Computed values

Compound	Symmetry	Method	Result
Ga2Sn4BiAs	Aem2	LDA	near-Fermi-level density of states (DOS, window half-width ≈ 0.4 eV) 0.177 states/eV per atom
W3N	P6322	vdW-DF-cx	near-Fermi-level density of states (DOS, window half-width ≈ 0.2 eV) 0.538 states/eV per atom